According to r2SCAN+rVV10, Tl2SrO2 (space group R-3m, #166) has a bulk elastic modulus of 40 GPa.